First-principles data

r2SCAN+rVV10 gives a (11-20)-oriented surface of Co2RhMo (space group P3m1) (4.0 Å film) a net magnetic moment μ of 1.14 Bohr magnetons per atom.
DFT-PBEsol predicts that Ir substituting for Pt (next to 6 Pd and 6 Pt) in YPt2Pd3 (space group C2/m) (1 in 12) has an electronic DOS in a window of about ±0.4 eV centered on the Fermi energy of 0.833 states/eV per atom.
DFT-HSE06 gives BaRhCu2 (space group R3m) (remark: doubtful: it includes the strain energy of another functional's geometry) an E_f of -0.13 eV per atom.
DFT-r2SCAN predicts that Ga2S2Se (space group I41md) has a volume of 24.9 Å³ per atom.
r2SCAN+SOC gives the (11-20) surface of Ba2PdAu6Si (space group R-3m) (9.9 Å film) (remark: doubtful: it includes the strain energy of another functional's geometry) a surface energy σ of 0.69 J m⁻².
DFT-r2SCAN predicts that a neutral H interstitial in La5Ga2Sn (space group I4/mcm) (32-atom cell) has a displacement d_max of the most displaced host atom of 0.262 Å.
Experiment gives undoped MgTi2O5 (pseudobrookite, Cmcm) a band gap of 3.4 eV. DD-RSH-CAM predicts that a Pt_Ti center in karrooite (magnesium dititanate) (space group Cmcm) (1 in 12) has a theoretical max. energy gap near EF of 5.311 eV and a theoretical occupied-unoccupied gap of 5.311 eV.
rev-vdW-DF2 gives a Bi_Se center (site 1 of 4) in HfSeTe (space group P3m1) (1 in 16) an electronic DOS in a window of about ±0.4 eV centered on the Fermi energy of 0.235 states/eV per atom.